a-In–Ga–Zn–O with cation ratio In:Ga:Zn = 3:1:2, O atom (neighbours Zn at 1.79 Å (which has 3 O), In at 2.06 Å (5 O), In at 2.06 Å (5 O); 3.19 Å from the defect) at an O vacancy (charge +2; the missing O was bonded to 2 In, 1 Ga and 1 Zn; nearest metals In at 2.1 Å, In at 2.3 Å, Ga at 2.4 Å, Zn at 2.9 Å and Ga at 3.3 Å) | r2SCAN ΔSCF (remark: not checked against measurements; a learned potential made the glass; includes a lasting rearrangement of the glass; without the cell's charged background, about 0.2 eV higher per unit of positive charge) | core-level O 1s binding-energy shift (relative to its element's mean in the defect-free film): 0.20 eV
interstitial C at the asymmetric 22° grain boundary (10 -9 -1 7)/(5 -11 6 7) in hcp Ru, site ranked 74 of 101 from the most stable by a learned potential, 0.84 solute atoms per nm² | DFT-r2SCAN | shortest C-Ru distance: 1.92 Å | Bader charge of the C solute: -0.77 e | Voronoi volume of the C solute: 9.9 Å³
diamond (100) surface, initially bare with (2×1) symmetric dimers, with 4.0 × 10¹⁴ F atoms/cm² adsorbed, 1.01 nm² surface cell | HSE06//r2SCAN+rVV10 (remark: r2SCAN+rVV10 missed its lab check on level shifts; r2SCAN+rVV10's magnetism here may be an artefact) | shift of the vacuum level from the unmodified surface (against the potential deep in the slab): 0.58 eV
α-quartz GeO2 (P3_121, #152), oxygen divacancy (V(O)–V(O)), most stable geometry for each charge state | DD-r2SCAN (remark: not checked against measurements) | relaxation volume (charge 0): -17.2 Å³ | slope of the formation energy with tensile biaxial strain in the (001) plane (charge 0): 44 meV/% | slope of the formation energy with tensile strain under uniaxial stress along [100] (charge 0, minimum over orientations): 1 meV/% | slope of the formation energy with tensile strain under uniaxial stress along [100] (charge 0, maximum over orientations): 25 meV/%
In1 P1, boron-on-phosphorus substitution | DFT-HSE06 | zero phonon line (electron capture at charge -1): 0.84 eV | relaxation energy (electron capture at charge -1): 0.21 eV | mean phonon energy (electron capture at charge -1): 35 meV | lower bound on the Huang Rhys factor (electron capture at charge -1): 6.0 | classical barrier to nonradiative capture (electron capture at charge -1): 0.48 eV | emission peak if radiative (electron capture at charge -1): 0.63 eV
O vacancy near the interface of amorphous Al2O3 on bixbyite In2O3(001), z = 1.9 Å into a-Al2O3 (z = 0 at interface 2), bonding neighbors: 3 Al | DFT-HSE06 (remark: one site in one model) | net spin moment (charge state 0): 0.00 μB | shortest distance across the vacancy, Al-Al (charge state 0): 2.60 Å
hydroxylated α-Al2O3(0001) with 15.3 bridging OH/nm², reaction Ru(dmbd)(CO)3 → Ru(dmbd)(CO)2* + CO (neutral ligand's displacement; dmbd = 2,3-dimethylbutadiene), 1.37 nm² surface cell | transition-state theory on r2SCAN+rVV10 (remark: not checked against measurements) | log10 of the rate constant of crossing the barrier in s⁻¹ (from the adsorbed state, 100 °C): -9.4 | log10 of the rate constant of crossing the barrier in s⁻¹ (from the adsorbed state, 200 °C): -4.4 | log10 of the rate constant of crossing the barrier in s⁻¹ (from the adsorbed state, 300 °C): -1.2 | log10 of the rate constant of crossing the barrier in s⁻¹ (from the adsorbed state, 400 °C): 1.1
bare copper(111), bis(ethylcyclopentadienyl)ruthenium adsorbed on a full inhibitor layer of methanesulfonic acid (bound by MeSO3H → CH3SO3* + ½ H2; 5.4 per nm²), 1.48 nm² surface unit cell, gas-phase pressure of 10 Pa | transition-state theory on r2SCAN+rVV10 (remark: not checked against measurements; the reference layer relaxed to a lower form; with estimated vibrations) | log10 of the equilibrium fractional coverage by the intact molecule, ignoring reactions (250 °C): -8.8
AlH2(N(CH3)2)/W(110) | detailed balance with unit sticking on RPBE//rev-vdW-DF2 (remark: the same calculation in rev-vdW-DF2 missed its lab check on binding energies) | log10 of the desorption rate constant in s⁻¹ (200 °C): -5.0 | log10 of the desorption rate constant in s⁻¹ (300 °C): -0.9 | log10 of the desorption rate constant in s⁻¹ (400 °C): 1.9
OH-terminated amorphous SiO2 (4.1 OH nm⁻²), C atom (in a molecule with no bond to the surface; bonded to 2 C and N) of intact adsorbed aniline, areal coverage of 0.69 per square nanometer | r2SCAN+rVV10 (remark: one small patch, and a learned potential made the glass; the surface is metastable, as it has a lower form) | bond length C-C: 1.39 Å | bond length C-N: 1.41 Å | height above the adsorbate-free surface's top heavy atom: -1.0 Å
β-Si3N4 (P6_3/m, #176), rhenium-on-silicon substitution, total magnetic moment 0 μB for q = -3 and 1 μB for q = -4 | HSE06 + one-dimensional multiphonon theory (remark: one charge is never the lowest (negative U); an unsure charge correction; the repulsion is overstated; such values missed their lab check badly, and real capture can be far faster) | direct multiphonon capture cross-section at 300 K (electron capture at charge -3): 1.3e-23 cm² | direct multiphonon capture cross-section at 450 K (electron capture at charge -3): 2e-22 cm² | direct multiphonon capture coefficient at 300 K (electron capture at charge -3): 1.8e-16 cm³/s | activation energy of the capture cross-section near 300 K (electron capture at charge -3): 0.19 eV
amorphous In-Ga-Zn oxide (In:Ga:Zn = 1:3:6), Ga atom (bonded to 4 O; 3.27 Å from the defect) at an O vacancy (charge 0; the missing O was bonded to 1 In and 2 Zn; nearest metals Zn at 1.6 Å, Zn at 1.7 Å, In at 1.9 Å, Zn at 3.0 Å and Zn at 3.0 Å) | LAK on r2SCAN geometries (remark: such values missed their lab check; a learned potential made the glass) | quadrupole coupling C_Q of ⁷¹Ga: 8.6 MHz
hydrolytic breaking of the Si-Si bond by aqueous acid (H3O⁺) in silicon modeled as the cluster SiH(SiH3)(OH)-SiH3, with 3 extra explicit water molecules and 1 M etchant, via an associative route | ωB97M-V/C-PCM//B3LYP-D4 (remark: this method missed its lab check; probably too high, as the hydronium must stay beside the bond) | Gibbs energy barrier at 25 °C (largest rise from the reactants or any minimum reached first): 171.2 kJ/mol | log10 of the Eyring rate per bond in s⁻¹ (25 °C, 1 mol/L of etchant): -17.2
gaseous isopropoxodimethylaluminium (AlMe2(OiPr)), C atom (bonded to 3 H and C; one of 2 alike), isolated gas-phase molecule | r2SCAN+rVV10 | bond length C-H: 1.09 Å | bond length C-C: 1.52 Å
gas-phase dissociative electron attachment e⁻ + BMe(OiPr) → BMe + OiPr⁻ | B2GP-PLYP-D3(BJ)//ωB97X-D3(BJ) (remark: not checked against measurements) | thermochemical threshold energy at 0 K: 3.09 eV
Al7 Ga1 N8 (Cm, #8), lanthanum-on-aluminum substitution, chemically ordered alloy, 2a site, 4 N neighbors, mean bond length 1.90 Å | DFT-r2SCAN | unpaired electrons (charge +1): 1 | unpaired electrons (charge 0): 0.0
3-atom nickel cluster adsorbed on θ-TaN(0001) whose next N sites are all filled by NH, lowest-energy isomer identified, without surface reaction | RPBE (remark: the same calculation in r2SCAN+rVV10 missed its lab check; a much lower form may have been missed; rests on an intact structure that is metastable against reacting with the surface; an idealized termination) | binding energy per atom against isolated adatoms (positive if bound): 0.33 eV | energy to detach one atom as an isolated adatom: 0.83 eV | energy per atom relative to the bulk metal: 2.07 eV | binding energy per atom against free atoms (positive if bound): 2.06 eV
IrO2 (P42/mnm), Cu on Ir's site | optB86b-vdW on r2SCAN geometries (remark: not checked against measurements; a structure wasn't relaxed in its final electronic state) | solution energy (against bulk Cu and bulk Ir): 0.88 eV
Σ27 (552)[1-10] symmetric tilt grain boundary in bcc Ta | r2SCAN + Landauer transport (remark: this method missed its lab check; may depend on the cell's size) | specific resistance: 0.875 fΩ m² | mean electron reflection probability: 60.0 % | Landauer conductance per area: 0.6859 ×10¹⁵ S/m²
gaseous POCl3, name: phosphoryl chloride | ωB97M-V//ωB97X-D3(BJ) | change in the cation's energy on relaxing from the neutral's geometry: -0.73 eV
one Ir atom on a free-standing 1H-WSe2 monolayer with a top-bottom Se vacancy pair at the closest possible separation | HSE06+rVV10 on r2SCAN+rVV10 geometries (remark: not checked against measurements; leaving the opening costs more) | barrier to pass through the sheet from where it lands: 0.84 eV
Ga1 In1 O4 Zn1 (P2/m, #10), tungsten–vacancy defect pair (W(In)–V(In)), Ga and Zn ordered in rows, charge +1, spin 1/2, on the In site with 6 O at a mean 2.19 Å and the In site with 6 O at a mean 2.19 Å, about C1 symmetry, nucleus: Ga with 5 O at 1.87 to 2.16 Å, 4.78 Å from the atom with the most spin | DFT-HSE06 (remark: the isotropic part lacks core polarization) | principal ⁶⁹Ga hyperfine value (smallest in size): -2.87 MHz | principal ⁶⁹Ga hyperfine value (middle in size): -3.49 MHz | principal ⁶⁹Ga hyperfine value (largest in size): -3.55 MHz
Mg interstitial in a-SiO2, averaged over the lowest-energy site in each cell | HSE06 on r2SCAN geometries (remark: not checked against measurements; a learned potential made the glass) | transition level above valence band (+2/0): 4.31 eV
Al1 Cu1(111) slab (C2/m, #12), outer planes as cut: Cu/Al/Al/Cu2 at depths of 0.0/0.7/0.8/1.1 Å, axes: 12.1 × 4.1 × 6.9 Å | rev-vdW-DF2 (remark: not checked against measurements) | work function: 4.57 eV